Task: estimate the r²SCAN result for oxygen-vacancy–hydrogen complex near the amorphous SiO₂/amorphous InGaZnO₄ interface (model no. 2) (1.7 Å into the a-SiO₂ from interface 1) (remark: one site in one model; shallow levels aren't counted; the passivant doesn't stay bonded at the defect; includes a wider rearrangement of the stack).
Answer: thermodynamically stable charge state for all Fermi levels in the gap of amorphous InGaZnO₄ 3 e

Q: What does HSE give for an O vacancy with added F near the interface of amorphous Al2O3 on amorphous InGaZnO4 (2.0 Å into the amorphous Al2O3 from interface 1) (remark: one site in one model; shallow levels aren't counted)?
A: The thermodynamically stable charge state for all Fermi levels in the gap of amorphous InGaZnO₄ is 1 e.